Calculated properties

compound	symmetry	functional	result
CsBaPaS<sub>4</sub>	I4mm, no. 107	r2SCAN+rVV10	calculated minimum vertical gap between the valence and conduction bands 1.76 eV; calculated electronic band gap E<sub>g</sub> with SOC included 1.53 eV
La<sub>2</sub>AgIn<sub>7</sub>	P4mm, no. 99	r²SCAN	indium 5s occupation number per atom 1.1; centroid of the occupied In 5s PDOS (E<sub>F</sub> = 0) -6.09 eV; indium 5p occupation number per atom 2.1; centroid of the occupied In 5p PDOS (E<sub>F</sub> = 0) -3.30 eV
Y<sub>2</sub>Ni<sub>3</sub>AuGe<sub>4</sub>	P-4m2, no. 115	r²SCAN	average volume of yttrium atoms by Bader partitioning 15.2 Å3; average volume of nickel atoms by Bader partitioning 14.5 Å3; average volume of gold atoms by Bader partitioning 21.8 Å3; average volume of germanium atoms by Bader partitioning 17.6 Å3
Pb<sub>3</sub>Sn<sub>4</sub>S<sub>8</sub>	C2/m, no. 12	r2SCAN+rVV10	heat of formation -0.51 eV/atom